Simulation summary

the aqueous cleavage of the Si-O bond of Si(OH)3-OAs(OH)2 (a cluster model of arsenic-doped oxide) by H3PO4 with H3O⁺ (reactants plus 3 explicit H2O, preformed etchant complex conc. 1 M, associative mechanism, alt. to lowest path found) was studied in PBE0-D3(BJ)/SMD//B3LYP-D4 (remark: this method missed its lab check; a structure keeps a stray imaginary mode), where its overall free-energy barrier ΔG‡ (25 °C, largest climb from the reactants or any earlier minimum) equals 57.1 kJ/mol.

Within harmonic transition-state theory on rev-vdW-DF2, the reaction SiH2I2* → SiHI2* + H* on Co/Si-terminated CoSi(100) precovered with 8.5 Cl per nm² (1.17 nm² cell) (remark: this method missed its lab check on clean surfaces' barriers; the surface itself rearranges; it may split as it lands; the layer rearranges into a higher form than its reference, and a lower one may exist) is found to have a log10(k1/s⁻¹), forward step, T = 200 °C of -5.2, a log10(k1/s⁻¹), forward step, T = 300 °C of -2.1 and a log10(k1/s⁻¹), forward step, T = 400 °C of 0.1.

Within rev-vdW-DF2, the band of the symmetric N-H stretch of NH2 bonded to Hf (one mode per cell) at the reacting site before the step N-Hf(NH2)(NMe2)2* + NH3 → N-Hf(NH2)2(NMe2)* + HNMe2 (earlier: Hf(NMe2)4 binds at N-H and loses NMe2 as HNMe2, then NH3 replaces the grafted group's NMe2 with NH2, releasing HNMe2) on β-phase Si3N4 (0001) surface with areal densities of 6.0 NH2/nm² and 6.0 NH/nm² (cell area 1.5 nm²) (remark: not checked against measurements) is found to have an infrared intensity per cell for polarization perpendicular to the surface of 1.4 km/mol.

Within DFT-LDA, perovskite SrZrO3 with 1 Zn substituting for Zr and 1 O vacancy per 8 formula units (lowest-energy config. found, stress = 0, SG P1, pseudocubic a ≤ b ≤ c, single domain, 0 K, const. strain) (remark: not checked against measurements) is found to have an effective dielectric constant along the a axis over a ±1 MV/cm field range of 31.0, a P(1 MV/cm) − P(0) along a in the stiffer sense of 2.63 μC cm⁻², an energy stored per unit volume at 1 MV/cm along a, in the less easily polarised sense of 1.31 J/cm³, a change in a-axis polarization from 0 to 1 MV/cm for the field polarity with the larger response of 2.67 μC cm⁻² and a volumetric energy density on charging to 1 MV cm⁻¹ in the dielectrically softer sense along a of 1.34 J/cm³.

Within r²SCAN+rVV10, ZrCl4 on hydroxylated SrO-terminated tetragonal SrTiO3(001) with 3.3 μ2-OH (Sr–OH–Sr) and 3.3 lattice OH per nm² (molecular adsorption, coverage 0.83 nm⁻²) (remark: not checked against measurements; the real surface's reconstruction is left out; the surface is metastable, as it has a lower form; a bond of the surface opens) is found to have an adsorption energy, negative when adsorption is favourable of -4.11 eV.

Within HSE06 hybrid DFT, a defect pair of a Ta-on-Hf substitution and an Al-on-Hf substitution in o-hafnium dioxide (Pca21) (charge -1, spin 1/2, about C1 symmetry, nucleus: Al with 6 O at 1.89 to 2.10 Å, part of the defect, 3.73 Å from the atom with the most spin) (remark: the electron may be partly the host's own; the isotropic part lacks core polarization) is found to have an a_iso(²⁷Al) of 0.14 MHz and a ²⁷Al dipolar hyperfine coupling b (A∥ = a_iso + 2b) of 0.38 MHz.

Within r²SCAN+rVV10, diffusion of the interstitial N along the coincidence interface of Al3Sc(111) with two sheets of graphene (matched at 3:16 surface cells, rotated by 30°, graphene strained by 1.8% and 1.8%) (remark: the same calculation in r2SCAN missed its lab check; an idealized interface) is found to have a migration barrier Em, [10-1] direction of 0.94 eV, a migration barrier Em, [-12-1] direction of 0.94 eV, an excess migration barrier over bulk for the easiest direction of -0.15 eV and a migration barrier in the easiest direction minus the bulk's, plus the segregation energy of -0.77 eV.

An O atom (neighbours Zn at 1.90 Å (which has 4 O), Zn at 2.02 Å (4 O), In at 2.21 Å (5 O), In at 2.56 Å (6 O)) in reduced-density amorphous InGaZnO4 (ρ = 5.24 g cm⁻³) (defect-free melt-quenched model 7, after rearrangement to a lower-energy configuration, 1 eV broadening, energies calibrated against the measured peak of ZnO) was studied in r²SCAN with half a core hole (remark: such values missed their lab check; a learned potential made the glass), where its onset energy of the oxygen K-edge NEXAFS spectrum at the 0.25 Mb level equals 531.32 eV, its E_centroid (O K-edge XAS, 528–548 eV) equals 538.33 eV, its X-ray absorption peak energy Ep (O K edge, 1st of 2 peaks) equals 533.6 eV and its E_peak (O K-edge XAS, 2nd of 2 peaks) equals 537.1 eV.

A Ge-on-Zr substitution in zirconium monocarbide (Fm-3m) was studied in r2SCAN meta-GGA (remark: not checked against measurements), where its solution energy of Ge relative to bulk Ge and bulk Zr equals 6.86 eV.

A Nb-on-Si substitution in silicon carbodiimide nitride (Aea2) was studied in DD-RSH-CAM (remark: less sure for a partly filled d or f shell; this method missed its lab check), where its (+/0) donor level above the valence band equals 3.40 eV, its (+/0) donor level below the conduction band equals 4.06 eV, its (0/-) acceptor level above the valence band equals 4.83 eV and its (0/-) acceptor level below the conduction band equals 2.63 eV.

The reaction HF(g) → F(surface) + 1/2 H2(g) on F-adsorbed Pd(111) (θ = 30.5 F/nm², initially adsorbate-free surface) (0.79 nm² surface cell) was studied in RPBE//r²SCAN+rVV10 (remark: r2SCAN+rVV10 missed its lab check; a rebuilt layer, which a real surface needn't reach; its electronic state is in doubt; r2SCAN+rVV10's magnetism here may be an artefact), where its mean reaction energy between zero coverage and this coverage equals 1.16 eV.

Within r2SCAN meta-GGA, a P-on-Te substitution in zinc telluride (ground-state structure at each charge state q) (remark: not checked against measurements) is found to have a relaxation volume in charge state -1 with the Fermi level at the valence band maximum of -21.5 Å³, a V_rel (q = -1, EF = CBM) of -37.7 Å³, a strain derivative of the defect formation energy, dE_f/dε, for biaxial tension in the (001) plane, q = -1, EF at the VBM of 61 meV/% and a slope of defect formation energy vs. tensile strain, uniaxial stress along [110], charge -1, Fermi level at the valence band edge of 30 meV/%.